(111)-oriented Ba6Sr2Pd surface (space group Fm-3m), 7.2 Å film / r²SCAN / work function 2.20 eV
(101)-oriented VMo4GeSi2 surface (space group I4/mcm), 10.8 Å film / HSE06 / work function 4.32 eV
CaY2Zn2 (space group P4/mbm), (101) surface, 11.8 Å film / r²SCAN / work function 3.04 eV
(110)-oriented YScAgCu surface (space group P4mm), 7.2 Å film / HSEsol / work function 3.34 eV
(001)-oriented YZn3 surface (space group Pnma), 5.0 Å film / HSE06 / work function 3.23 eV
(10-10)-oriented YbZnSn surface (space group P6_3mc), 8.0 Å film / SOGGA / work function 4.24 eV
RuIr2Co2, thin film exposing the (0001) face, about 10 Å thick (on the ordered crystal's own axes), with Ag for the outermost Ir / HSE06 (remark: doubtful) / work function 4.38 eV
La3Ga2Ge4, thin film exposing the (001) face, about 8 Å thick (on the ordered crystal's own axes), with Sn for the outermost Ga / HISS+SOC (remark: doubtful) / work function 3.87 eV
In8Te2Se3S3, neutral In-on-Se antisite (site 2 of 3) in a sheet, 32-atom cell / PBEsol (remark: doubtful) / work function 4.42 eV
WIr, thin film exposing the (110) face, about 8 Å thick / TASK / work function 4.12 eV
MoCo2Al (space group P4/mmm), (110) surface, 3.8 Å film / HSE06 / work function 4.43 eV
Zr2Zn3 (space group Fdd2), (100) surface, 4.6 Å film / r²SCAN / work function 4.22 eV
(11-20)-oriented ScZrP2 surface (space group R-3m), 9.2 Å film / OFR2 / work function 3.75 eV
CaNiCN (space group P4/nmm), (100) surface, 10.3 Å film / PBEsol / work function 3.02 eV
(100)-oriented SrMgTiPt2 surface (space group I-4m2), 6.4 Å film / HSE06 / work function 3.47 eV
MgYPt2, thin film exposing the (110) face, about 7 Å thick, with In for the outermost Mg / rev-vdW-DF2 / work function 4.18 eV
AuZn2Ga, thin film exposing the (110) face, about 7 Å thick, with Ag for the outermost Au / r²SCAN / work function 4.44 eV
(010)-oriented Ca3Zn4 surface (space group Immm), 6.6 Å film / HSE06 / work function 3.10 eV
(101)-oriented Ag5Cu4 surface (space group I4/mmm), 11.3 Å film / LDA / work function 4.71 eV
Ru2Ir3Zn (space group P4/mmm), (110) surface, 11.5 Å film / vdW-DF / work function 4.70 eV
(100)-oriented VNiSi surface (space group Pnma), 14.8 Å film / PBEsol / work function 4.86 eV
(110)-oriented SrZrPt2 surface (space group P4/mmm), 9.6 Å film / r²SCAN / work function 2.95 eV
BaAg2 (space group P6/mmm), (11-20) surface, 7.2 Å film / r2SCAN+SOC / work function 2.93 eV
(110)-oriented Sc4WRu5 surface (space group P4/mmm), 8.9 Å film / r²SCAN / work function 4.17 eV
(010)-oriented InGaAlSb3 surface (space group Amm2), 8.7 Å film / TM / work function 4.39 eV
(111)-oriented AuCu3-type UPb3 surface (space group Pm-3m), 10.9 Å film / LDA (remark: not the ground state; doubtful) / work function 4.07 eV
(110)-oriented LaYRhCu surface (space group F-43m), 12.3 Å film / PBEsol / work function 2.91 eV
(100)-oriented LaGaAl3 surface (space group I4mm), 10.6 Å film / BEEF-vdW / work function 3.94 eV
BaAgCuSb2, thin film exposing the (100) face, about 7 Å thick (on the ordered crystal's own axes), with Co for the outermost Cu / PBEsol / work function 3.74 eV
(010)-oriented Ca3Ag2Ge4 surface (space group C2/m), 4.4 Å film / LDA / work function 3.73 eV
Mg6Pt2Ag (space group P-3m1), (10-10) surface, 11.9 Å film / PBEsol / work function 3.76 eV
(110)-oriented Ca4YSe5 surface (space group I4/m), 13.0 Å film / LDA / work function 2.50 eV